{"compound": "silicon", "system": "point defect Mg_Si, charge +1, spin 3/2, about Td symmetry, nucleus: Mg with 4 Si at 2.59 to 2.62 Å, part of the defect and with the most spin", "method": "PBEsol on HSE06 geometries", "remark": "a mean over unlike nuclei or directions; the isotropic part lacks core polarization", "isotropic hyperfine constant a(²⁵Mg) [MHz]": 0.09, "dipolar hyperfine constant b(²⁵Mg) with A∥ = a + 2b [MHz]": 0.00}